We ran r2SCAN+rVV10 on HF adsorbed on AlN(0001), with OH on three in four of the top Al atoms and H2O on the rest (coverage 1.00 per nm², reacted: split into F (unbound) and H (on O), 1 F-H bond opened) (remark: not checked against measurements; the slab has an unscreened polarization field; the surface is metastable, as it has a lower form; other products may be lower) and found that its reactive adsorption energy relative to the gas-phase molecule (negative = exothermic) is -0.97 eV.
When SiH2Cl2 adsorbate on non-crystalline InGaZnO4 with an areal density of 6.9 OH groups per nm² (coverage 0.86 per nm², reacted: split into SiH2Cl (on O) and Cl (on Ga), 1 Si-Cl bond opened) is calculated with HSE06-D3//r2SCAN+rVV10 (remark: not checked against measurements; one small patch, and a learned potential made the glass; the surface is metastable, as it has a lower form; other products may be lower), the reactive adsorption energy relative to the gas-phase molecule (negative = exothermic) is -2.22 eV.
When SiCl4 on clean amorphous Al2O3 (coverage 0.90 per nm², reacted: split into SiCl2 (on O) and 2 × Cl (on Al), 2 Si-Cl bonds opened) is calculated with r2SCAN+rVV10 (remark: not checked against measurements; one small patch, and a learned potential made the glass; other products may be lower), the reactive adsorption energy relative to the gas-phase molecule (negative = exothermic) is -3.03 eV.
When Si2H6(ads) on bare β-phase Ga2O3(010) (coverage 0.73 per nm², reacted: split into Si2H5 (on O) and H (on Ga), 1 Si-H bond opened) is calculated with r2SCAN+rVV10 (remark: not checked against measurements; the surface is metastable, as it has a lower form; other products may be lower), the reactive adsorption energy relative to the gas-phase molecule (negative = exothermic) is -2.73 eV.
When TMCS on bare W(110) (coverage 0.88 per nm², reacted: split into SiC3H9 (on W) and Cl (on W), 1 Si-Cl bond opened) is calculated with r2SCAN+rVV10 (remark: this method missed its lab check; other products may be lower), the reactive adsorption energy relative to the gas-phase molecule (negative = exothermic) is -2.58 eV.
We ran rev-vdW-DF2 on 1,3-dimethylimidazol-2-ylidene adsorbed on TiN(111), with a full layer of O in the places of the next N, and H on one O in three (coverage 1.08 per nm², reacted: C5H9N2 (with H from the surface, unbound)) (remark: not checked against measurements; an idealized termination; other products may be lower) and found that its reactive adsorption energy relative to the gas-phase molecule (negative = exothermic) is -1.81 eV.
When tBuCOOH adsorbed on α-cristobalite SiO2(101) with 2.4 OSiMe3 and 2.4 OH per nm² (coverage 0.61 per nm², reacted: C6H13O2 (with CH3 from the surface, on Si)) is calculated with HSE06-D3//r2SCAN+rVV10 (remark: not checked against measurements; one of several forms of this termination; other products may be lower), the reactive adsorption energy relative to the gas-phase molecule (negative = exothermic) is -1.33 eV.
We ran r2SCAN+rVV10 on dicobalt hexacarbonyl tert-butylacetylene adsorbed on bare RuAl(110) (coverage 1.00 per nm², reacted: split into Co2C10H9O4 (on Al and Ru), 2 × CO (on Ru) and H (on Ru), 1 C-H and 2 Co-C bonds opened) (remark: this method missed its lab check; other products may be lower) and found that its reactive adsorption energy relative to the gas-phase molecule (negative = exothermic) is -8.09 eV.
When ZnEt2 adsorbed on Si0.5Ge0.5(100)-(2×1), with one Cl on each dimer atom (coverage 0.82 per nm², reacted: split into ZnC2H5Cl (with Cl from the surface, on Cl) and C2H5 (on Ge), 1 Zn-C bond opened) is calculated with HSE06-D3//r2SCAN+rVV10 (remark: not checked against measurements; one random arrangement of the alloy; other products may be lower), the reactive adsorption energy relative to the gas-phase molecule (negative = exothermic) is -1.70 eV.
We ran HSE06-D3//r2SCAN+rVV10 on XeF2 adsorbed on Si(111), with one H on each top Si atom (coverage 0.87 per nm², reacted: split into Xe (unbound), F (on Si) and HF (with H from the surface, unbound), 2 Xe-F bonds opened) (remark: not checked against measurements; other products may be lower) and found that its reactive adsorption energy relative to the gas-phase molecule (negative = exothermic) is -5.78 eV.
We ran ωB97M-V//r2SCAN+rVV10 on NF3 on clean monoclinic HfO2(-111) (coverage 0.76 per nm², reacted: split into NO (with O from the surface, unbound) and 3 × F (on Hf), 3 F-N bonds opened) (remark: not checked against measurements; other products may be lower) and found that its reactive adsorption energy relative to the gas-phase molecule (negative = exothermic) is -6.13 eV.
When InMe3 adsorbed on Ge(100)-(2×1), with one Cl on each dimer atom (coverage 0.78 per nm², reacted: split into InC2H6Cl (with Cl from the surface, unbound) and CH3 (on Ge), 1 In-C bond opened) is calculated with HSE06-D3//r2SCAN+rVV10 (remark: not checked against measurements; other products may be lower), the reactive adsorption energy relative to the gas-phase molecule (negative = exothermic) is -1.91 eV.
We ran r2SCAN+rVV10 on Si2Cl6 on fluorinated wurtzite ZnO(10-10) with 11.9 F/nm² (coverage 0.75 per nm², reacted: split into Si2Cl4 (on F and O) and 2 × Cl (on Zn), 2 Si-Cl bonds opened) (remark: not checked against measurements; the surface is metastable, as it has a lower form; other products may be lower) and found that its reactive adsorption energy relative to the gas-phase molecule (negative = exothermic) is -2.26 eV.
When AlMeCl2 adsorbed on bare CoSi2(111), ending in a Si-Co-Si trilayer (coverage 0.91 per nm², reacted: split into AlCl2 (on Co) and CH3 (on Si), 1 Al-C bond opened) is calculated with vdW-DF2 (remark: not checked against measurements; counts from the monomer, though the vapour can be largely dimers; other products may be lower), the reactive adsorption energy relative to the gas-phase molecule (negative = exothermic) is -1.19 eV.
We ran r2SCAN+rVV10 on PH3 on clean NiSi(010) (Pnma setting, b the shortest axis) (coverage 0.89 per nm², reacted: split into PH2 (on Si) and H (on Si), 1 P-H bond opened) (remark: not checked against measurements; the thin slab distorts; the surface is metastable, as it has a lower form; other products may be lower) and found that its reactive adsorption energy relative to the gas-phase molecule (negative = exothermic) is -1.98 eV.
We ran rev-vdW-DF2 on AlCl3 adsorbed on the clean C54 TiSi2(001) surface (coverage 0.64 per nm², reacted: 3 of its Cl on 1 Ti, its Al on 2 Si and 2 Ti, inserted into a surface bond, and in the surface 2 Si-Si and 2 Si-Ti bonds opened and 1 Si-Ti and 1 Si-Si bonds formed) (remark: not checked against measurements; the thin slab distorts; counts from the monomer, though the vapour can be largely dimers; the surface is metastable, as it has a lower form; other products may be lower) and found that its reactive adsorption energy relative to the gas-phase molecule (negative = exothermic) is -2.97 eV.
We ran rev-vdW-DF2 on H2O adsorbed on bare Ta(110) (coverage 0.81 per nm², reacted: split into OH (on Ta) and H (on Ta), 1 O-H bond opened) (remark: the same calculation in r2SCAN+rVV10 missed its lab check; other products may be lower) and found that its reactive adsorption energy relative to the gas-phase molecule (negative = exothermic) is -3.00 eV.
We ran r2SCAN+rVV10 on the HCl + bare diamond(100)-(2×1) symmetric-dimer system (coverage 0.99 per nm², reacted: split into Cl (on C) and H (on C), 1 Cl-H bond opened) (remark: this method missed its lab check; other products may be lower) and found that its reactive adsorption energy relative to the gas-phase molecule (negative = exothermic) is -2.95 eV.
When SiHCl3 adsorbed on the bare (111) facet of Cu (coverage 1.14 per nm², reacted: split into SiHCl2 (on Cu) and Cl (on Cu), 1 Si-Cl bond opened) is calculated with vdW-DF2 (remark: the same calculation in r2SCAN+rVV10 missed its lab check; other products may be lower), the reactive adsorption energy relative to the gas-phase molecule (negative = exothermic) is -0.26 eV.
We ran RPBE-D3//r2SCAN+rVV10 on acetic acid adsorbed on bare rutile SnO2(110) (coverage 0.78 per nm², reacted: split into C2H3O2 (on Sn) and H (on O), 1 O-H bond opened) (remark: depends on the slab's thickness; other products may be lower) and found that its reactive adsorption energy relative to the gas-phase molecule (negative = exothermic) is -2.34 eV.
We ran ωB97M-V//r2SCAN+rVV10 on Si(OEt)4 adsorbed on bare anatase TiO2(101) (coverage 0.52 per nm², reacted: split into SiC6H15O3 (on O and Ti) and C2H5O (on Ti), 1 Si-O bond opened) (remark: not checked against measurements; other products may be lower) and found that its reactive adsorption energy relative to the gas-phase molecule (negative = exothermic) is -2.34 eV.
When hydroxylated monoclinic ZrO2(-111) (4.5 bridging OH per nm²) with adsorbed HBr (coverage 0.75 per nm², reacted: split into Br (on Zr) and H (on O), 1 Br-H bond opened) is calculated with RPBE-D3//r2SCAN+rVV10 (remark: not checked against measurements; other products may be lower), the reactive adsorption energy relative to the gas-phase molecule (negative = exothermic) is -1.75 eV.
We ran vdW-DF2 on SO2 adsorbed on the bare (110) facet of Mo (coverage 0.89 per nm², reacted: split into 2 × O (on Mo) and S (on Mo), 2 S-O bonds opened) (remark: the same calculation in r2SCAN+rVV10 missed its lab check; other products may be lower) and found that its reactive adsorption energy relative to the gas-phase molecule (negative = exothermic) is -7.99 eV.
We ran rev-vdW-DF2 on O2 adsorbed on the bare (0001) facet of Ru (coverage 0.99 per nm², reacted: split into 2 × O (on Ru), 1 O-O bond opened) (remark: the same calculation in r2SCAN+rVV10 missed its lab check; other products may be lower) and found that its reactive adsorption energy relative to the gas-phase molecule (negative = exothermic) is -5.84 eV.
When WF6 adsorbed on the bare (0001) facet of Ti (coverage 0.84 per nm², reacted: split into WF2 (on Ti) and 4 × F (on Ti), 4 W-F bonds opened) is calculated with vdW-DF2 (remark: the same calculation in r2SCAN+rVV10 missed its lab check; other products may be lower), the reactive adsorption energy relative to the gas-phase molecule (negative = exothermic) is -10.22 eV.
We ran rev-vdW-DF2//r2SCAN+rVV10 on HF adsorbed on bare bixbyite-structured In2O3(111) (coverage 0.56 per nm², reacted: split into F (on In) and H (on O), 1 F-H bond opened) (remark: not checked against measurements; other products may be lower) and found that its reactive adsorption energy relative to the gas-phase molecule (negative = exothermic) is -1.85 eV.